Computed values

* copper (Fm-3m, no. 225), ordered alloy with Ir substituting for 1 of 16 Cu atoms, neutral Cu15Ir cell of symmetry Im-3m: PBEsol average lattice parameter a referred to the host unit cell 3.585 angstrom
* the gas-phase addition MoO2(acac)2 + BH3 → MoH(O)(BH2O)(acac)2, acac: acetylacetonate: r2SCAN-D4//ωB97X-D3(BJ) (remark: not checked against measurements) relative enthalpy ΔH of the singlet TS in step 2 of 2 at 298 K (separated reactants as zero) -45.1 kJ mol⁻¹
* INT3 of Si-N bond cleavage in the Si₃N₄ cluster model Si(NH2)2(OH)-NHSiH3 by HF in aqueous solution, 4 further explicit waters, etchant at 1 mol/L, associative path; at this point: adduct: B3LYP-D4/C-PCM Si(central)–N(leaving) bond length 2.013 angstrom, Si-F bond length (entering group) 1.659 angstrom, angle subtended at the central atom by the added group and the leaving group 87 °
* a shorted capacitor of polar (Pca21) HfO2 (001) between O-ended IrO2(100) electrodes, 8 cation planes thick, rutile IrO2 strained to fit the film, abrupt single-domain model, polarization counted from cubic fluorite, polarized from bottom to top, with one O moved from the film's outermost layer into the electrode at the bottom interface, one per 79 Å², neutral cell, planes counted from the interface that the polarization points away from: r2SCAN+rVV10 (remark: not checked against measurements; the electrode is strained by up to 5.1%; the film became distorted at an interface) change in band position relative to the Fermi level in cation plane 7 on introducing the defect -0.05 eV, change in band position relative to the Fermi level in cation plane 8 on introducing the defect -0.03 eV